* Rh(C₂H₄)₂(acac) + GeH₄ → RhH(C₂H₄)₂(GeH₃)(acac) (gas phase, oxidative addition), acac: acetylacetonate: PBE0-D3(BJ)//ωB97X-D3(BJ) (remark: the same calculation in ωB97M-V missed its lab check on activation energies) enthalpic barrier at 298 K from infinitely separated reactants along the singlet reaction path 30.9 kJ mol⁻¹